When one Mo atom on free-standing graphene with a six-atom hole (one ring) whose 6 rim atoms are replaced by O (at the transition state for passing through) is calculated with r²SCAN+rVV10 (remark: the spin state depends on the k-mesh), the Hirshfeld moment of Mo is 5.14 μB and the net spin moment is 5.73 μB. We ran r²SCAN+rVV10 on one Mo atom on free-standing pristine monolayer WSe₂ in the 1H phase, under 4% biaxial tension (where the adatom comes to rest) (remark: the spin state depends on the k-mesh) and found that its Hirshfeld moment of Mo is 3.86 μB and its net spin moment is 4 μB. When single Mo atom on a pristine 2D GaS sheet, one monolayer thick and freestanding (at the highest point of the minimum-energy path through the sheet) is calculated with r²SCAN+rVV10 (remark: the spin state depends on the k-mesh; the top is a crossing of two electronic states; the highest hop lies on one face, not in the crossing), the Hirshfeld moment of Mo is 3.79 μB and the net spin moment is 4 μB. When Mo adatom on a free-standing 1H-MoS₂ monolayer with two neighbouring V_S2 column vacancies, top and bottom S missing in each (at the global energy minimum) is calculated with r²SCAN+rVV10, the Hirshfeld moment of Mo is 0.00 μB and the net spin moment is 0 μB. When one Mo atom on a substrate-free 1T-PtSe₂ single layer with an isolated Se vacancy in the upper atomic plane of Se (adsorption site on approach from below) is calculated with r²SCAN+rVV10 (remark: the spin state depends on the k-mesh), the Hirshfeld moment of Mo is 3.90 μB and the net spin moment is 6 μB. When single Mo atom on freestanding 1T-ZrS₂ monolayer with two S vacancies at nearest sites on opposite faces (at the highest point of the minimum-energy path through the sheet) is calculated with r²SCAN+rVV10 (remark: the spin state depends on the k-mesh), the Hirshfeld moment of Mo is 1.52 μB and the net spin moment is 0 μB.